Simulation summary

| Compound | Space group | System | Method | Wavenumber of the lowest-lying optical phonon at the Brillouin zone centre (negative if imaginary) [cm-1] |
|---|---|---|---|---|
| rhombohedral TiHf₂Te₆ | R3̄ | - | rVV10 | 56.79 |
| tetragonal germanium disulfide (GeS₂) | I4̄2d | +1.2% uniaxial strain along [110] | r²SCAN | 99.67 |
| PbTi2O5 | Pmmn | - | r²SCAN | 33.24 |
| MgZn4SeTe4 | Imm2 | -1.2% uniaxial strain along [001] | GGA-PBEsol | 35.62 |
| Sn4C5 | I4/m | - | GGA-PBEsol | 109.8 |
| tetragonal Ga₄NP₂As | I4̄2m | +3.6% shear strain between [110] and [001] | GGA-PBEsol | 97.73 |
| orthorhombic Cu₂NiSc₃ | Cmmm | -1.5% biaxial strain in the (001) plane | PET-OMat-S (machine-learned potential) | 49.56 |
| LaH2I | P-3m1 | - | PET-MAD-S 1.6+D3(BJ) (machine-learned potential) | 34.78 |
| Ti3AuN | Pm-3m | - | PET-OMat-S (machine-learned potential) | 124.9 |
| tetragonal Co₂LaGe₂ | I4/mmm | - | HSE | 135.4 |
| perovskite strontium ferrate(IV) | - | +1.5% biaxial strain in the (110) plane | r²SCAN | 149.8 |
| trigonal Sn₂CuNiCo | P3m1 | +1% biaxial strain in the (11-20) plane | r²SCAN | 104.0 |